Q: What does r²SCAN+rVV10 give for a single N adatom on Os(0001) (remark: not checked against measurements)?
A: The adatom binding energy relative to the free atom (negative = bound) is -6.024 eV.

Q: What does r²SCAN+rVV10 give for a F adatom on Ag(110) (remark: not checked against measurements)?
A: The adatom binding energy relative to the free atom (negative = bound) is -3.830 eV.

Task: estimate the RPBE result for a single Ag adatom on Cu(110) under 3% of biaxial tension (remark: the same calculation in r2SCAN+rVV10 missed its lab check on metal adatoms).
Answer: adatom binding energy relative to the free atom (negative = bound) -2.158 eV

Q: What does HSE06+D3(BJ)//r²SCAN+rVV10 give for a single Al adatom on bare GaAs(110) (remark: the same calculation in r2SCAN+rVV10 missed its lab check on metal adatoms)?
A: The adatom binding energy relative to the free atom (negative = bound) is -2.298 eV.

Task: estimate the rev-vdW-DF2 result for a single Ag adatom on bare anatase TiO2(101) (remark: the same calculation in r2SCAN+rVV10 missed its lab check on metal adatoms).
Answer: adatom binding energy relative to the free atom (negative = bound) -0.966 eV

Task: estimate the RPBE result for a single Ge adatom on Ta(100) (remark: not checked against measurements).
Answer: adatom binding energy relative to the free atom (negative = bound) -5.415 eV

Q: What does rev-vdW-DF2 give for a single Nb adatom on monolayer WS2 (remark: the same calculation in r2SCAN+rVV10 missed its lab check on metal adatoms; a closer site of lower spin may have been missed; the adatom is metastable, as it's lower once it enters or rearranges the surface)?
A: The adatom binding energy relative to the free atom (negative = bound) is -2.414 eV.

Q: What does r²SCAN+rVV10 give for a Ge adatom on Pd(100) (remark: not checked against measurements; the slab's magnetism may be an artefact)?
A: The adatom binding energy relative to the free atom (negative = bound) is -6.180 eV.

Task: estimate the r²SCAN+rVV10 result for one Ag atom adsorbed on the Au(111) slab with an applied equibiaxial tensile strain of 1.5% (remark: this method missed its lab check on metal adatoms).
Answer: adatom binding energy relative to the free atom (negative = bound) -2.616 eV

Task: estimate the r²SCAN+rVV10 result for an isolated Cu adatom on Pt(111) covered with 0.25 ML of C (remark: this method missed its lab check on metal adatoms; the program warned about an electronic state; the added element's arrangement is assumed).
Answer: adatom binding energy relative to the free atom (negative = bound) -3.548 eV